[PBEsol (partly with r²SCAN force constants) + T-matrix and Boltzmann transport] β-Ga2O3 (C2/m), interstitial Fe, charge +3, 5 unpaired electrons, no free-carrier scattering, 1e20 defects/cm³ (remark: the same calculation in r2SCAN missed its lab check on dopants that give free carriers; the defect's scattering is probably a little low; leaves out scattering by the defect's spin or reorientation; rough, as a distortion around the defect is nearly unstable): mode-averaged phonon-defect scattering rate at 1.5 THz with only the interatomic force constants (IFCs) perturbed = 33 ns⁻¹, mode-averaged phonon-defect scattering rate at 2 THz with only the interatomic force constants (IFCs) perturbed = 200 ns⁻¹, mode-averaged phonon-defect scattering rate at 3 THz with only the interatomic force constants (IFCs) perturbed = 180 ns⁻¹, mode-averaged phonon-defect scattering rate at 4 THz with only the interatomic force constants (IFCs) perturbed = 160 ns⁻¹, mode-averaged phonon-defect scattering rate at 6 THz with only the interatomic force constants (IFCs) perturbed = 200 ns⁻¹